Compound & System & Functional & Remark & Zr 3d5/2 XPS binding energy referred to the vacuum level of the surface before adsorption and calibrated to a single measured peak [eV] \\
\hline
OH-terminated m-ZrO2(-111) (4.5 bridging OH nm⁻²) & surface Zr atom (bonded to 6 O, and to N of the adsorbate; 1.3 Å below the adsorbate-free surface's top heavy atom) beside intact adsorbed SiMe2(NMe2)2, coverage 0.75 per nm² & r2SCAN ΔSCF on r2SCAN+rVV10 geometries & its lab check passed, but had no case like this; its calibration, in a metal, may not carry over; a bond of the surface opens; less sure for a transition metal in a compound & 186.30 \\
amorphous SiO2 surface with Si-CH3 species at an areal density of 4.1 nm⁻² & Zr atom (in a molecule with no bond to the surface; bonded to 4 N) of intact adsorbed Zr(NMe2)4, coverage 0.69 per nm² & r2SCAN ΔSCF on r2SCAN+rVV10 geometries & its lab check passed, but had no case like this; one small patch, and a learned potential made the glass; its calibration, in a metal, may not carry over; less sure for a transition metal in a compound & 184.55 \\